First-principles data

| Formula | Space group | Theory | Remark | Energy relative to the P42/m phase [meV per atom] |
|---|---|---|---|---|
| hexagonal PdSe | P6<sub>3</sub>/mmc | SCAN | doubtful: it includes the strain energy of another functional's geometry | 110.5 |
| cubic PtSe | Fm-3m | PET-MAD-S 1.6 (machine-learned potential) | - | 295.5 |
| PdS | Fm-3m | DFT-PBEsol | doubtful: it includes the strain energy of another functional's geometry | 198.4 |